DFT results

When the (0001) hexagonal Zn4Al3 surface (P63/m, No. 176) (9.2 Å thick) is calculated with SevenNet-l3i5 (machine-learned potential), the E_surf is 0.49 J/m2.

We ran PET-MAD-S 1.6+D3(BJ) (machine-learned potential) on tetragonal Rb2TeAt6 (I4/m, No. 87) and found that its average volume per atom is 47.6 Å3/atom.

We ran PBEsol+D3(BJ) on the (010) orthorhombic ordered Si0.5Ge0.5O2 surface (Cmmm, No. 65) (12.3 Å thick) and found that its ionization potential is 7.83 eV.

We ran HISS on a 2D sheet of trigonal CrSCl (P3m1, No. 156) (layer number N = 1) (remark: doubtful) and found that its ionization potential is 8.51 eV.

When a neutral Y vacancy in YPt2Pd (P4/mmm) (32-atom cell, from the pure elements) is calculated with r²SCAN+SOC (remark: doubtful: it includes the strain energy of another functional's geometry), the defect formation enthalpy ΔHf is 5.74 eV.

We ran WC on a neutral S vacancy defect (Vac_{S}) (site 1 of 3) in a sheet of ordered PtS1.5Se0.5 (36-site supercell) (remark: doubtful) and found that its electron affinity is 4.87 eV.

When rhombohedral Ca2RuGa (R3m, No. 160) is calculated with HSE03, the average volume per atom is 28.6 Å3/atom.

We ran TASK on tetragonal ZrVPt6 (P4/mmm, No. 123) and found that its electronic density of states near the Fermi level (within about 0.4 eV) is 0.695 states/eV per atom, its spin polarization near EF is 56.06 % and its maximum atom-resolved spin moment is 2.089 μ_B.

We ran r2SCAN on a neutral Cd antisite on the Sc site (Cd_{Sc}) in cubic Sc4CdZnO8 (F-43m, No. 216) (28-atom supercell, elemental reference states) and found that its defect formation enthalpy ΔHf is 8.36 eV.

We ran r²SCAN+rVV10 on Sc-site Ir (Ir_{Sc}) in zircon-type ScVO4 (site fraction 1/6) and found that its substitutional energy is 10.21 eV.

We ran HSE06 on the (110) surface of VNi5 (C2/m) (9.4 Å film) and found that its electronic density of states near the Fermi level (within about 0.2 eV) is 0.498 states/eV per atom.

When the (010) orthorhombic KTlCdSnTe4 surface (I222, No. 23) (8.4 Å thick) is calculated with PBEsol, the E_surf is 0.19 J/m2.

We ran HSE06 on the (100) surface of BaSr2Pd2 (Cmc21) (6.7 Å film) and found that its theoretical energy band gap is 0.00 eV.

When Te-site I (I_{Te}) (site 2 of 2) in triclinic Ge7S3Se2Te2 (P1, No. 1) (site fraction 1/4) is calculated with PBEsol, the lattice parameter a is 3.951 angstrom, the b is 8.853 angstrom, the c-axis lattice parameter is 9.992 angstrom, the average distance from the dopant site to its 6 nearest neighbors is 3.043 angstrom and the change in cell volume per atom is 0.581 %.

We ran optB88-vdW on S-site Br (Br_{S}) (next to 3 Mo) in trigonal W3MoS2Se6 (P3m1, No. 156) (16.7% Br-doped) and found that its theoretical largest energy gap near the Fermi level is 0.431 eV and its theoretical electronic gap between occupied and empty levels is 0.000 eV.

When the (311) cubic RhIn2 surface (Fm-3m, No. 225) (11.4 Å thick) is calculated with r2SCAN, the electron work function is 4.12 eV.